First-principles data

Q: What does optB86b-vdW give for P3Y4 (R-3m, no. 166)?
A: The density is 4.33 g/cm³, the energy above competing phases is 23 meV/atom and the states at Fermi level is 0.28 per eV per atom.

Q: What does r²SCAN give for Ge2InY2 (P4/mbm, no. 127)?
A: The density is 6.38 g/cm³, the energy above competing phases is -1 meV/atom, the cohesive energy is 4.49 eV/atom and the states at Fermi level is 0.45 per eV per atom.

Task: estimate the r²SCAN result for Mg2NiNb2O8 (C2/c).
Answer: density 4.95 g/cm³, energy above competing phases 29 meV/atom and cohesive energy 6.05 eV/atom

Task: estimate the r²SCAN result for PdSnZr (F-43m, no. 216).
Answer: density 8.18 g/cm³, energy above competing phases -164 meV/atom and cohesive energy 5.21 eV/atom
In experiments on PdSnZr (F-43m), the density is 8.32 g/cm³ (AgAsMg type, powder, X-ray density).

Q: What does r²SCAN give for GaOZr3 (Cmcm, no. 63)?
A: The density is 7.04 g/cm³, the energy above competing phases is -2 meV/atom, the cohesive energy is 6.05 eV/atom and the states at Fermi level is 0.47 per eV per atom.

Q: What does r2SCAN+rVV10 give for Ir2SbSn (Pmc2_1, no. 26)?
A: The density is 13.82 g/cm³, the energy above competing phases is 17 meV/atom, the cohesive energy is 5.64 eV/atom and the states at Fermi level is 0.21 per eV per atom.

Task: estimate the r²SCAN result for CrOsV4 (P3m1, no. 156).
Answer: density 9.55 g/cm³, energy above competing phases 44 meV/atom, cohesive energy 5.31 eV/atom and states at Fermi level 0.57 per eV per atom

Task: estimate the r²SCAN result for barium metasilicate (C2/c, no. 15).
Answer: density 4.14 g/cm³, energy above competing phases -20 meV/atom and cohesive energy 6.29 eV/atom
In experiments on BaSiO3 (P212121), the density is 4.4 g/cm³ (given as specific gravity).

Q: What does r2SCAN+rVV10 give for Pd5Te (C2/m, no. 12)?
A: The density is 11.43 g/cm³, the energy above competing phases is -15 meV/atom, the cohesive energy is 4.34 eV/atom and the states at Fermi level is 0.52 per eV per atom.

Task: estimate the r2SCAN+rVV10 result for HgK2Se4Sn (I-42m, no. 121).
Answer: density 5.28 g/cm³, energy above competing phases -26 meV/atom and cohesive energy 2.99 eV/atom
Measurements on HgK2Se4Sn (tetragonal) find a density of 5.256 g/cm³ (calculated from X-ray cell).

Q: What does r²SCAN give for Ba5Ga6O14 (P21/c)?
A: The density is 5.49 g/cm³, the energy above competing phases is 36 meV/atom and the cohesive energy is 5.19 eV/atom.

Q: What does r²SCAN give for AgMg3 (P6_3/mmc, no. 194)?
A: The density is 3.81 g/cm³, the energy above competing phases is 19 meV/atom, the cohesive energy is 2.11 eV/atom and the states at Fermi level is 0.29 per eV per atom.

Task: estimate the r2SCAN+D4 result for LiTaF6 (R-3).
Answer: density 4.86 g/cm³ and energy above competing phases -73 meV/atom

Task: estimate the r²SCAN result for Ga3Ho2Si (Pmm2, no. 25).
Answer: density 7.96 g/cm³, energy above competing phases -6 meV/atom and states at Fermi level 0.27 per eV per atom

Q: What does r²SCAN give for mercury indium sulfide thiospinel?
A: The density is 5.66 g/cm³, the energy above competing phases is -27 meV/atom and the cohesive energy is 3.08 eV/atom.
Experiment gives it a density of 5.815 g/cm³ (spinel, X-ray density).

Q: What does r²SCAN give for α-manganese arsenide (P6_3/mmc, no. 194)?
A: The density is 6.21 g/cm³, the energy above competing phases is -66 meV/atom, the cohesive energy is 3.50 eV/atom and the states at Fermi level is 0.40 per eV per atom.
Experimentally, it has a density of 6.18 g/cm³.